First-principles data

According to HSE06 on r2SCAN geometries, a Zn atom (bonded to 5 O; to 4 O without the defect; 2.45 Å from the defect) at interstitial H (charge -1; as a hydroxyl; nearest metals Zn at 2.5 Å, Ga at 2.5 Å, Ga at 2.5 Å, Ga at 2.6 Å and Ga at 2.8 Å) in non-crystalline Ga-Zn oxide of metal composition Ga:Zn = 5:1 (remark: such values missed their lab check; a learned potential made the glass; metals trap two of the electrons; includes a lasting rearrangement of the glass) has a quadrupole coupling C_Q of ⁶⁷Zn of -19.3 MHz. According to rev-vdW-DF2, the reaction MoO(OH)Cl2* + H* → MoOCl2* + H2O* on Mo/Si-terminated tetragonal MoSi2(110) (remark: this method puts whole depositions too far uphill) has a reaction energy (each species adsorbed separately) of 0.42 eV. According to r²SCAN, an O atom (bonded to 3 Ga; 3.33 Å from the defect) at interstitial H (charge -1; as a hydroxyl; nearest metals Ga at 2.5 Å, Zn at 2.5 Å, In at 3.0 Å, In at 3.0 Å and Ga at 3.0 Å) in amorphous In-Ga-Zn-O (In:Ga:Zn = 1:3:6) (remark: such values missed their lab check; a learned potential made the glass; it may ionize in a larger cell; metals trap two of the electrons, and in HSE06 such forms are almost never as stable as charge +1) has a quadrupole coupling C_Q of ¹⁷O of 5.79 MHz and a field-gradient asymmetry η of 0.27. At the harmonic transition-state theory on RPBE//rev-vdW-DF2 level, the reaction Ru(dmpd)2* → Ru(CH3C(CH2)CHC(CH2)CH2)(dmpd)* + H* on Ru(10-15) precovered with 5.9 NH per nm² (1.69 nm² cell, dmpd: 2,4-dimethylpentadienyl) (remark: the layer rearranges into a higher form than its reference, and a lower one may exist; the search may have missed a lower arrangement of the layer; may be too fast, as any rise to the separated fragments isn't counted; the reactant is unbound in this method, so this means little) shows a log10 of the forward rate constant in s⁻¹ (200 °C) of 7.1, a log10 of the forward rate constant in s⁻¹ (300 °C) of 8.2 and a log10 of the forward rate constant in s⁻¹ (400 °C) of 8.9. At the ωB97M-V//ωB97X-D3(BJ) (ωB97X-V for some structures) level, ReCl5 + Si2H6 → Re(SiH3)Cl4 + SiH3Cl (silylation, gas phase) shows a Eckart tunneling factor at the highest transition state (100 °C) of 1.1, a Eckart tunneling factor at the highest transition state (200 °C) of 1, a Eckart tunneling factor at the highest transition state (300 °C) of 1 and a Eckart tunneling factor at the highest transition state (400 °C) of 1. According to r²SCAN, an O atom (bonded to 4 Zn; 3.01 Å from the defect) at interstitial H (charge -1; as a hydroxyl; nearest metals Zn at 2.2 Å, Zn at 2.3 Å, Zn at 2.3 Å, Zn at 2.4 Å and Zn at 2.5 Å) in non-crystalline Ga-Zn oxide of metal composition Ga:Zn = 1:5 (remark: such values missed their lab check; a learned potential made the glass; it may ionize in a larger cell; metals trap two of the electrons, and in HSE06 such forms are almost never as stable as charge +1) has a quadrupole coupling C_Q of ¹⁷O of 1.55 MHz and a field-gradient asymmetry η of 0.27. According to PBEsol on r2SCAN geometries, P_Cu substitutional defect in amorphous Cu50Ta50 (site-averaged) (remark: not checked against measurements; a learned potential made the glass; only 1 site gave a value; sites were chosen for an easy hop of the host's atom) has a binding energy to a neighbouring Cu vacancy (positive if they attract) of 0.17 eV and a barrier to hop into a neighbouring Cu vacancy of 1.66 eV. According to PW6B95-D3(BJ)//ωB97X-D3(BJ), the product complex of the gas-phase ligand exchange Ir(hfac)(CO)2 + SiH2Cl2 → IrCl(CO)2 + SiH2ClOC(CF3)(CHC(CF3)(O)) (singlet; hfac: hexafluoroacetylacetonate) (remark: not checked against measurements) has an enthalpy at 298 K relative to the separated reactants of 8.4 kJ/mol.